r2SCAN+rVV10 predicts that C2/m Ni3Sn4(100)/P6/mmm niobium diboride (0001), lattice match 2 has a work of separation (WoS) of 3.81 J/m², a closest atomic contact across the interface of 2.50 Å and a contact potential difference Φ(film) − Φ(substrate) of -0.0694 eV. r2SCAN+rVV10 gives P4/nmm AcOBr(001) on F-43m InP(100) a work of separation (WoS) of 0.437 J/m², a closest atomic contact across the interface of 3.03 Å and an interface dipole potential step ΔV of -0.0375 eV. r2SCAN+rVV10 gives P6_3/mmc zirconium(0001)/Fm-3m lithium antimonide (111) (remark: this method failed a lab check: work of separation) a work of separation (WoS) of 1.50 J/m². r2SCAN+rVV10 predicts that Fm-3m Mg2Sn(110) on P212121 Ag2SiO3(010), fit 2 has a work of separation (WoS) of 2.29 J/m², a closest atomic contact across the interface of 1.90 Å and an interface dipole potential step ΔV of -1.17 eV. r2SCAN+rVV10 predicts that P-3m1 SrMg2Sb2(0001)/P4_2/mnm titanium dioxide (101), lattice match 3 has a work of separation (WoS) of 0.918 J/m², a closest atomic contact across the interface of 2.00 Å and an interface dipole potential step ΔV of -0.630 eV. r2SCAN+rVV10 predicts that P-6m2 WC(10-10) on Im-3m Cr(110) has a work of separation (WoS) of 5.73 J/m², a closest atomic contact across the interface of 1.89 Å and a contact potential difference Φ(film) − Φ(substrate) of 0.692 eV. r2SCAN+rVV10 predicts that Fm-3m titanium carbide (100)/R-3m strontium cyanamide (01-12) (remark: this method failed a lab check: work of separation) has a work of separation (WoS) of 0.666 J/m². r2SCAN+rVV10 predicts that Fm-3m platinum(100)/P4/nmm Ba2OTe(001) (remark: this method failed a lab check: work of separation) has a work of separation (WoS) of 1.52 J/m².